Calculations on the O5 Sr2 Zn3(131) surface [No. 38] with DFT-r2SCAN (remark: may be polar) yield a surface energy per unit area of 0.82 J/m2.
Calculations on the As2 Rb5 Sb2(100) surface [No. 12] with DFT-r2SCAN yield a surface energy per unit area of 0.18 J/m2.
Calculations on the B1 Ho1(010) surface [No. 63] with r2SCAN+rVV10 yield a surface energy per unit area of 0.96 J/m2.
Calculations on the (10-14) surface of Zr2Nb2C3 [R-3m] with r2SCAN+rVV10 yield a surface energy per unit area of 2.71 J/m2.
With r2SCAN+rVV10, we obtain for the Ba1 Tl2(20-23) surface [No. 194] a surface energy per unit area of 0.69 J/m2.
With DFT-r2SCAN, we obtain for the La2 O5 Zr1(100) surface [No. 62] a surface energy per unit area of 1.01 J/m2.
With r2SCAN+rVV10, we obtain for the Sc1 Se3 Y1(111) surface [No. 62] a surface energy per unit area of 0.88 J/m2.
With DFT-r2SCAN, we obtain for the Na3 O4 Pd2(130) surface [No. 63] a surface energy per unit area of 0.52 J/m2.